Calculated properties

TPSS gives ThCr2Si2-type Co2SrP2 a magnetic moment per atom of 0.16 Bohr magnetons per atom.
DFT (LDA) gives Ni2Co2RuFe [Pm] (1/1 SL) a magnetic moment per atom of 1.04 Bohr magnetons per atom.
DFT-HSE06 gives FeMnC2O6 [R-3] (1/1 SL) (remark: not the ground state) a magnetic moment per atom of 0.90 Bohr magnetons per atom.
PBEsol+U gives a sheet of NiClBr (two layers, parallel, Cl over Ni) a magnetic moment per atom of 0.67 Bohr magnetons per atom.